Calculated properties

Formula & Space group & System & Functional & Strain energy [meV per atom] & Shearing stress (τ) [GPa] \\
\hline
trigonal Ga$_2$Al$_4$PAs$_5$ & P3m1 & sheared by +2.4% between the [0001] and [1$\bar{1}$00] axes & MACE-MPA-0 (machine-learned potential) & 1.183 & 0.684 \\